DFT-PBEsol run on HfZrSn2Se8, 2D form, ε_biax = +3% in plane finished: E_vac − E_F = 6.0 eV
DFT-PBEsol run on tantalum disulfide (TaS2), 2D form, ε_biax = -0.75% in plane finished: E_vac − E_F = 5.9 eV
r2SCAN+rVV10 run on ReWTe4, sheet finished: E_vac − E_F = 4.3 eV
PW91 run on FeOCl, sheet finished: E_vac − E_F = 6.4 eV
DFT (LDA) run on cupric oxide (CuO), 2D form finished: E_vac − E_F = 5.7 eV
DFT-r2SCAN run on WHfSTe3, 2D form, cell parameters taken from WMoSTe3 (remark: doubtful) finished: E_vac − E_F = 4.9 eV
DFT-PBE run on TaMoSe4, 2D form, ε_biax = -2.4% in plane finished: E_vac − E_F = 5.5 eV
DFT-PBEsol run on NbMoS4, 2D form, uniaxial ΔL/L_0 = -0.75% along the in-plane direction orthogonal to a shortest lattice vector finished: E_vac − E_F = 6.0 eV
DFT-PBE run on Ge2S2TeSe, 2D form, ε_biax = -1.6% in plane (remark: doubtful) finished: E_vac − E_F = 4.8 eV
DFT-PBEsol run on HfSnS2Se2, 2D form (remark: doubtful) finished: E_vac − E_F = 6.0 eV
DFT-PBEsol run on niobium disulfide (NbS2), 2D form, cell parameters taken from VS2 finished: E_vac − E_F = 6.1 eV
DFT-PBE run on CoNiO4, 2D form, uniaxially strained by +2% along a shortest lattice vector, transverse dimensions unchanged finished: E_vac − E_F = 7.7 eV
DFT-r2SCAN run on ZrSnSe4, 2D form finished: E_vac − E_F = 6.1 eV
DFT-PBEsol run on TiSnSe4, 2D form finished: E_vac − E_F = 5.8 eV
DFT-PBEsol run on Ge2MoCrSe6, 2D form (remark: not the ground state) finished: E_vac − E_F = 5.1 eV
DFT (LDA) run on InBiPBr, sheet finished: E_vac − E_F = 5.1 eV
DFT-PBE run on MoReSe4, sheet finished: E_vac − E_F = 4.3 eV
DFT-r2SCAN run on TiSTe, sheet, +3% uniaxial strain along a shortest lattice vector, other dimensions held (remark: doubtful) finished: E_vac − E_F = 5.0 eV
DFT-r2SCAN run on TaWS4, 2D form, ε_biax = +3% in plane finished: E_vac − E_F = 6.0 eV
PW91 run on CeOTe, 2D form (remark: doubtful) finished: E_vac − E_F = 5.3 eV
rSCAN run on niobium diselenide (NbSe2), 2D form, uniaxially strained in-plane by +2.4%, normal to a shortest lattice vector, remaining dimensions unchanged finished: E_vac − E_F = 5.7 eV
DFT-PBE run on VAsBr, 2D form, cell parameters taken from TaAsBr (remark: doubtful) finished: E_vac − E_F = 4.2 eV
DFT-PBE run on FeTaSe4, 2D form, uniaxially strained by +3.6% along a shortest lattice vector, transverse dimensions unchanged finished: E_vac − E_F = 4.8 eV
DFT-PBEsol run on ReSeTe, 2D form (remark: doubtful) finished: E_vac − E_F = 3.5 eV